DFT results

NiPS4 (P-1)
functional: HSE
calculated minimum vertical gap between the valence and conduction bands: 1.64 eV

SrRuSi2 (P21/m)
functional: r²SCAN
C11: 204 GPa
C12: 69.8 GPa
C13: 61.4 GPa
C22: 164 GPa
C23: 72.1 GPa
C33: 182 GPa

C7H12N6 (P-1)
functional: HSE
calculated bandgap energy: 3.51 eV

PrPdIn (P-62m)
functional: r²SCAN
ρ × λ (worst axis): 23.9 ×10⁻¹⁶ Ω m²